{"formula": "monolayer WSe2 on a polar monolayer of CuBiP2Se6", "case": "2×2 on 1×1 cells, the polar layer strained to fit, as the polar layer's dipole switches from away from WSe2 to toward it", "xc": "HSE06-D3(BJ) on r2SCAN+rVV10 geometries", "remark": "not checked against measurements; probably too large, from the D3 term", "ΔE per unit area [meV/Å²]": -2.84}
{"formula": "single-layer PtSe2 stacked on polar single-layer CuBiP2Se6", "case": "√3×√3 matched to 1×1, rotated by 30°, polar layer strained for commensurability, going from polar dipole away from PtSe2 to polar dipole toward it", "xc": "HSE06-D3(BJ) on r2SCAN+rVV10 geometries", "remark": "not checked against measurements; probably too large, from the D3 term", "ΔE per unit area [meV/Å²]": -2.05}
{"formula": "monolayer MoS2 on a polar monolayer of CuInP2Se6", "case": "2×2 on 1×1 cells, the polar layer strained to fit, as the polar layer's dipole switches from away from MoS2 to toward it", "xc": "rev-vdW-DF2", "remark": "not checked against measurements; sensitive to the choice of valence shells", "ΔE per unit area [meV/Å²]": -1.59}
{"formula": "monolayer GaS on a polar monolayer of CuGaP2Se6", "case": "√3×√3 on 1×1 cells, rotated by 30°, the polar layer strained to fit, as the polar layer's dipole switches from away from GaS to toward it", "xc": "rev-vdW-DF2", "remark": "not checked against measurements; sensitive to the choice of valence shells", "ΔE per unit area [meV/Å²]": -0.81}
{"formula": "single-layer HfS2 stacked on polar single-layer CuBiP2S6", "case": "√3×√3 matched to 1×1, rotated by 30°, polar layer strained for commensurability, going from polar dipole away from HfS2 to polar dipole toward it", "xc": "rev-vdW-DF2", "remark": "not checked against measurements", "ΔE per unit area [meV/Å²]": -1.05, "shift of the electrostatic potential in the vacuum above relative to that in the vacuum below [V]": 0.608, "change in valence band offset (HfS2 VBM minus polar-layer VBM) [eV]": -0.314, "change in conduction band offset (HfS2 CBM minus polar-layer CBM) [eV]": -0.299, "change in the atom-averaged electrostatic potential difference V(HfS2) − V(polar layer) [V]": 0.342}
{"formula": "1L-WSe2 on polar 1L-Ga2Se3 (α-In2Se3 type)", "case": "2×2/(√3×√3)R30°, strained polar layer, change when its dipole is switched from away from WSe2 to toward it", "xc": "optB86b-vdW", "remark": "not checked against measurements; sensitive to the choice of valence shells", "ΔE per unit area [meV/Å²]": 1.08}